First-principles data

Si, interstitial S (S_i) diffusion, path: the lowest for long-range travel, charge 0; DFT (PBEsol) (remark: the same calculation in r2SCAN missed its lab check); activation volume for migration (positive when the barrier increases with pressure) -1.0 Å3; rate of change of the diffusion barrier with equibiaxial tensile strain in the (001) plane, lowest value over orientations -90 meV/%; rate of change of the diffusion barrier with equibiaxial tensile strain in the (001) plane, highest value over orientations 200 meV/%; (∂Em/∂ε)_min over orientations, uniaxial stress along [110], tension positive -47 meV/%; upper limit over orientations of the slope of hopping barrier versus tensile strain, uniaxial loading along [110] 125 meV/%